Simulation summary

PBEsol (partly with r2SCAN force constants) + T-matrix and Boltzmann transport gives a W substitutional on C in 3C-SiC (charge +2, W relaxed off the site, no free-carrier scattering, 1e20 defects/cm³) (remark: the same calculation in r2SCAN missed its lab check on dopants that give free carriers; may not be converged in the phonon mesh; from a small supercell, whose images affect the defect strongly) a lattice thermal conductivity at 300 K (with only the defect's mass change) of 156 W/(m K).
HSE06 (partly with r2SCAN force constants) + T-matrix and Boltzmann transport predicts that interstitial Na in zinc-blende GeSi in F-43m (ordered model, charge +1, no free-carrier scattering, 1e20 defects/cm³) (remark: the same calculation in r2SCAN missed its lab check on dopants that give free carriers; the real, disordered material conducts heat much less well) has a lattice thermal conductivity at 300 K (with only the defect's force-constant change, as if it had no mass) of 90.8 W/(m K).
PBEsol (partly with r2SCAN force constants) + T-matrix and Boltzmann transport gives Si on Al's site in α-Al2O3 in R-3c (charge +1, no free-carrier scattering, 1e20 defects/cm³, averaged over directions) (remark: the same calculation in r2SCAN missed its lab check on dopants that give free carriers; the defect's scattering is probably a little low) a lattice thermal conductivity at 300 K (free paths limited by boundaries to 20 nm) of 12.2 W/(m K), a lattice thermal conductivity at 300 K (free paths limited by boundaries to 100 nm) of 20.4 W/(m K) and a lattice thermal conductivity at 300 K (free paths limited by boundaries to 1000 nm) of 30.0 W/(m K).
HSE06 (partly with r2SCAN force constants) + T-matrix and Boltzmann transport gives a Nb substitutional in diamond (C) (charge -1, 2 unpaired electrons, no free-carrier scattering, 1e20 defects/cm³) (remark: the same calculation in r2SCAN missed its lab check on dopants that give free carriers; leaves out scattering by the defect's spin or reorientation; from a small supercell, whose images affect the defect strongly) a lattice thermal conductivity at 300 K (free paths limited by boundaries to 20 nm) of 62.0 W/(m K), a lattice thermal conductivity at 300 K (free paths limited by boundaries to 100 nm) of 164 W/(m K) and a lattice thermal conductivity at 300 K (free paths limited by boundaries to 1000 nm) of 308 W/(m K).
HSE06 (partly with r2SCAN force constants) + T-matrix and Boltzmann transport gives a C substitutional on O in α-Ga2O3 in R-3c (charge +4, C relaxed off the site, like an interstitial beside a vacancy, no free-carrier scattering, 1e20 defects/cm³, averaged over directions) (remark: the same calculation in r2SCAN missed its lab check on dopants that give free carriers; the defect's scattering is probably a little low) a lattice thermal conductivity at 300 K (with only the defect's force-constant change) of 8.98 W/(m K).
PBEsol (partly with r2SCAN force constants) + T-matrix and Boltzmann transport predicts that In on Zn's site in wurtzite ZnO in P63mc (charge +1, no free-carrier scattering, averaged over directions) (remark: the same calculation in r2SCAN missed its lab check on dopants that give free carriers; the defect's scattering is probably a little low) has a lattice thermal conductivity at 300 K (1e17 defects/cm³) of 46.4 W/(m K), a lattice thermal conductivity at 300 K (1e18 defects/cm³) of 46.2 W/(m K), a lattice thermal conductivity at 300 K (1e19 defects/cm³) of 44.5 W/(m K), a lattice thermal conductivity at 300 K (1e20 defects/cm³) of 35.8 W/(m K) and a lattice thermal conductivity at 300 K (1e21 defects/cm³) of 18.6 W/(m K).
PBEsol (partly with r2SCAN force constants) + T-matrix and Boltzmann transport gives an interstitial Al atom in zinc-blende BAs (charge +1, no free-carrier scattering) (remark: the same calculation in r2SCAN missed its lab check on dopants that give free carriers; rough, as its electronic state depends on the k-points; the force constants are rough) a lattice thermal conductivity at 300 K (1e17 defects/cm³) of 1220 W/(m K), a lattice thermal conductivity at 300 K (1e18 defects/cm³) of 968 W/(m K), a lattice thermal conductivity at 300 K (1e19 defects/cm³) of 399 W/(m K), a lattice thermal conductivity at 300 K (1e20 defects/cm³) of 127 W/(m K) and a lattice thermal conductivity at 300 K (1e21 defects/cm³) of 54.9 W/(m K).
r2SCAN + T-matrix and Boltzmann transport gives interstitial F in wurtzite GaN in P63mc (charge -1, no free-carrier scattering, 1e20 defects/cm³) (remark: this method missed its lab check on dopants that give free carriers; the defect's scattering is probably a little low) a lattice thermal conductivity at 300 K (perpendicular to c) of 163 W/(m K) and a lattice thermal conductivity at 300 K (along c) of 162 W/(m K).
PBEsol (partly with r2SCAN force constants) + T-matrix and Boltzmann transport predicts that a Fe substitutional on In in ZnInGaO4 in R3m (ordered model, charge +2, 3 unpaired electrons, no free-carrier scattering, averaged over directions) (remark: the same calculation in r2SCAN missed its lab check on dopants that give free carriers; the defect's scattering is probably a little low; leaves out scattering by the defect's spin or reorientation; the change in the bonds probably reaches beyond the atoms calculated; the real, disordered material conducts heat much less well) has a lattice thermal conductivity at 300 K (1e17 defects/cm³) of 23.2 W/(m K), a lattice thermal conductivity at 300 K (1e18 defects/cm³) of 23.1 W/(m K), a lattice thermal conductivity at 300 K (1e19 defects/cm³) of 22.4 W/(m K), a lattice thermal conductivity at 300 K (1e20 defects/cm³) of 18.3 W/(m K) and a lattice thermal conductivity at 300 K (1e21 defects/cm³) of 10.1 W/(m K).
HSE06 (partly with r2SCAN force constants) + T-matrix and Boltzmann transport predicts that a Ca substitutional on Sn in rutile SnO2 in P4_2/mnm (charge -2, no free-carrier scattering, 1e20 defects/cm³, averaged over directions) (remark: the same calculation in r2SCAN missed its lab check on dopants that give free carriers; the defect's scattering is probably a little low) has a lattice thermal conductivity at 300 K (free paths limited by boundaries to 20 nm) of 10.5 W/(m K), a lattice thermal conductivity at 300 K (free paths limited by boundaries to 100 nm) of 19.2 W/(m K) and a lattice thermal conductivity at 300 K (free paths limited by boundaries to 1000 nm) of 30.0 W/(m K).
HSE06 (partly with r2SCAN force constants) + T-matrix and Boltzmann transport predicts that a Ti substitutional in diamond cubic Si (neutral) (remark: the same calculation in r2SCAN missed its lab check; rough, as it's largely extrapolated to long waves; from a small supercell, whose images affect the defect strongly) has a lattice thermal conductivity at 300 K (1e21 defects/cm³) of 28.1 W/(m K).
PBEsol (partly with r2SCAN force constants) + T-matrix and Boltzmann transport predicts that a P substitutional on Mg in rock-salt MgO (charge +1, no free-carrier scattering, 1e20 defects/cm³) (remark: the same calculation in r2SCAN missed its lab check on dopants that give free carriers; the defect's scattering is probably a little low) has a lattice thermal conductivity at 300 K (with only the defect's force-constant change) of 41.5 W/(m K).
PBEsol (partly with r2SCAN force constants) + T-matrix and Boltzmann transport gives a Pd substitutional on Al in 2H-AlN (neutral, 3 unpaired electrons, 1e20 defects/cm³, averaged over directions) (remark: the same calculation in r2SCAN missed its lab check; leaves out scattering by the defect's spin or reorientation) a lattice thermal conductivity at 300 K (with only the defect's mass change) of 136 W/(m K) and a lattice thermal conductivity at 300 K (with only the defect's force-constant change) of 174 W/(m K).
PBEsol (partly with r2SCAN force constants) + T-matrix and Boltzmann transport gives an interstitial Mg atom in zinc-blende BP (charge +2, no free-carrier scattering, 1e20 defects/cm³) (remark: the same calculation in r2SCAN missed its lab check on dopants that give free carriers; from a small supercell, whose images affect the defect strongly) a lattice thermal conductivity at 300 K (free paths limited by boundaries to 20 nm) of 24.6 W/(m K), a lattice thermal conductivity at 300 K (free paths limited by boundaries to 100 nm) of 56.2 W/(m K) and a lattice thermal conductivity at 300 K (free paths limited by boundaries to 1000 nm) of 123 W/(m K).
HSE06 (partly with r2SCAN force constants) + T-matrix and Boltzmann transport predicts that B on Be's site in wurtzite BeO in P63mc (charge -1, B relaxed off the site, no free-carrier scattering, averaged over directions) (remark: the same calculation in r2SCAN missed its lab check on dopants that give free carriers; the defect's scattering is probably a little low) has a lattice thermal conductivity at 300 K (1e17 defects/cm³) of 382 W/(m K), a lattice thermal conductivity at 300 K (1e18 defects/cm³) of 374 W/(m K), a lattice thermal conductivity at 300 K (1e19 defects/cm³) of 314 W/(m K), a lattice thermal conductivity at 300 K (1e20 defects/cm³) of 144 W/(m K) and a lattice thermal conductivity at 300 K (1e21 defects/cm³) of 40.3 W/(m K).
HSE06 (partly with r2SCAN force constants) + T-matrix and Boltzmann transport gives a P substitutional on O in bixbyite In2O3 in Ia-3 (charge +1, P relaxed off the site, no free-carrier scattering, 1e20 defects/cm³) (remark: the same calculation in r2SCAN missed its lab check on dopants that give free carriers; the defect's scattering is probably a little low) a lattice thermal conductivity at 300 K (free paths limited by boundaries to 20 nm) of 3.24 W/(m K), a lattice thermal conductivity at 300 K (free paths limited by boundaries to 100 nm) of 4.98 W/(m K) and a lattice thermal conductivity at 300 K (free paths limited by boundaries to 1000 nm) of 8.06 W/(m K).
r2SCAN + T-matrix and Boltzmann transport gives interstitial Cu in BN in F-43m (charge +1, no free-carrier scattering) (remark: this method missed its lab check on dopants that give free carriers; the defect's scattering is probably a little low; may not be converged in the phonon mesh; rough, as it's largely extrapolated to long waves) a lattice thermal conductivity at 300 K (1e21 defects/cm³) of 52.2 W/(m K).
r2SCAN + T-matrix and Boltzmann transport predicts that a B substitutional on Zn in zinc-blende ZnSe (charge +1, no free-carrier scattering, 1e20 defects/cm³) (remark: this method missed its lab check on dopants that give free carriers) has a lattice thermal conductivity at 300 K (with only the defect's mass change) of 16.3 W/(m K).
HSE06 (partly with r2SCAN force constants) + T-matrix and Boltzmann transport predicts that a C substitutional on In in zinc-blende InAs (charge +1, no free-carrier scattering, 1e20 defects/cm³) (remark: the same calculation in r2SCAN missed its lab check on dopants that give free carriers; the defect's scattering is probably a little low; from a small supercell, whose images affect the defect strongly) has a lattice thermal conductivity at 300 K (free paths limited by boundaries to 20 nm) of 2.66 W/(m K), a lattice thermal conductivity at 300 K (free paths limited by boundaries to 100 nm) of 5.29 W/(m K) and a lattice thermal conductivity at 300 K (free paths limited by boundaries to 1000 nm) of 10.5 W/(m K).
HSE06 (partly with r2SCAN force constants) + T-matrix and Boltzmann transport predicts that an interstitial O atom in ZB InP (neutral, 1e20 defects/cm³) (remark: the same calculation in r2SCAN missed its lab check; rough, as an atom is too loosely held to be harmonic) has a lattice thermal conductivity at 300 K (with only the defect's force-constant change, as if it had no mass) of 27.9 W/(m K).
PBEsol (partly with r2SCAN force constants) + T-matrix and Boltzmann transport gives an O substitutional on Sb in AlSb in F-43m (charge -1, O relaxed off the site, no free-carrier scattering) (remark: the same calculation in r2SCAN missed its lab check on dopants that give free carriers; the defect's scattering is probably a little low) a lattice thermal conductivity at 300 K (1e17 defects/cm³) of 40.5 W/(m K), a lattice thermal conductivity at 300 K (1e18 defects/cm³) of 38.6 W/(m K), a lattice thermal conductivity at 300 K (1e19 defects/cm³) of 28.0 W/(m K) and a lattice thermal conductivity at 300 K (1e20 defects/cm³) of 11.6 W/(m K).
HSE06 (partly with r2SCAN force constants) + T-matrix and Boltzmann transport predicts that an Al substitutional on Ge in rutile GeO2 (charge -1, no free-carrier scattering, averaged over directions) (remark: the same calculation in r2SCAN missed its lab check on dopants that give free carriers; the defect's scattering is probably a little low) has a lattice thermal conductivity at 300 K (1e17 defects/cm³) of 52.5 W/(m K), a lattice thermal conductivity at 300 K (1e18 defects/cm³) of 52.4 W/(m K), a lattice thermal conductivity at 300 K (1e19 defects/cm³) of 52.0 W/(m K), a lattice thermal conductivity at 300 K (1e20 defects/cm³) of 48.9 W/(m K) and a lattice thermal conductivity at 300 K (1e21 defects/cm³) of 35.4 W/(m K).
PBEsol (partly with r2SCAN force constants) + T-matrix and Boltzmann transport predicts that a W substitutional on Ga in zinc-blende GaP in F-43m (charge +1, 2 unpaired electrons, no free-carrier scattering, 1e20 defects/cm³) (remark: the same calculation in r2SCAN missed its lab check on dopants that give free carriers; the defect's scattering is probably a little low; leaves out scattering by the defect's spin or reorientation; from a small supercell, whose images affect the defect strongly) has a lattice thermal conductivity at 300 K (with only the defect's force-constant change) of 58.0 W/(m K).
HSE06 (partly with r2SCAN force constants) + T-matrix and Boltzmann transport gives a Mo substitutional on Al in cubic AlP (charge +1, 2 unpaired electrons, no free-carrier scattering, 1e20 defects/cm³) (remark: the same calculation in r2SCAN missed its lab check on dopants that give free carriers; the defect's scattering is probably a little low; leaves out scattering by the defect's spin or reorientation) a lattice thermal conductivity at 300 K (free paths limited by boundaries to 20 nm) of 10.6 W/(m K), a lattice thermal conductivity at 300 K (free paths limited by boundaries to 100 nm) of 20.6 W/(m K) and a lattice thermal conductivity at 300 K (free paths limited by boundaries to 1000 nm) of 32.9 W/(m K).